Computed values

Task: estimate the TM result for Mo2CrWZr2 (C2/m, No. 12).
Answer: enthalpy of formation -0.07 eV atom⁻¹

Task: estimate the GGA-PBEsol result for PtBa2Si (Amm2, No. 38).
Answer: enthalpy of formation -0.67 eV atom⁻¹

Q: What does TM give for AgAuHf (P4/nmm, No. 129) (remark: doubtful: it includes the strain energy of another functional's geometry)?
A: The enthalpy of formation is -0.29 eV atom⁻¹.

Task: estimate the HSE result for ilmenite-type CdGeO3.
Answer: enthalpy of formation -1.52 eV atom⁻¹

Task: estimate the SevenNet-0 (machine-learned potential) result for Ti3MoZn2 (Cmmm).
Answer: enthalpy of formation -0.31 eV atom⁻¹

Q: What does HSE06+D3(BJ) give for PtSn2NbTe8 (P2/m, No. 10) (remark: doubtful: it includes the strain energy of another functional's geometry)?
A: The enthalpy of formation is -0.22 eV atom⁻¹.

Q: What does r²SCAN give for ordered Sr0.75Ca0.25O (Pm-3m, No. 221)?
A: The enthalpy of formation is -3.03 eV atom⁻¹.

Q: What does PET-OMat-S (machine-learned potential) give for GaZn8Ca2Sr (R-3m, No. 166)?
A: The enthalpy of formation is -0.26 eV atom⁻¹.

Task: estimate the PET-OMAD-S (machine-learned potential) result for Y2PtSi (P21/m).
Answer: enthalpy of formation -1.06 eV atom⁻¹

Task: estimate the HSE result for Ga2ZnMg3P2N8 (P1, No. 1).
Answer: enthalpy of formation -0.78 eV atom⁻¹

Task: estimate the rev-vdW-DF2 result for ThFr2I6 (P-3m1, No. 164) (remark: doubtful: it includes the strain energy of another functional's geometry).
Answer: enthalpy of formation -1.71 eV atom⁻¹

Task: estimate the HSE result for Zr4N5 (C2/m, No. 12) (remark: doubtful: it includes the strain energy of another functional's geometry).
Answer: enthalpy of formation -1.73 eV atom⁻¹

Q: What does HSE give for Co6Ni5 (C2/m, No. 12) (remark: doubtful: it includes the strain energy of another functional's geometry)?
A: The enthalpy of formation is -0.08 eV atom⁻¹.

Task: estimate the GGA-PBEsol result for GaP (R-3m, No. 166).
Answer: enthalpy of formation -0.28 eV atom⁻¹
Experiment gives GaP (F-43m) a formation enthalpy of -24 kcal/mol (298 K).

Q: What does r²SCAN give for Ti2ZrHfAs2 (Cmcm, No. 63)?
A: The enthalpy of formation is -1.06 eV atom⁻¹.

Q: What does r²SCAN give for CoMn3V2Si2 (R3m, No. 160)?
A: The enthalpy of formation is -0.44 eV atom⁻¹.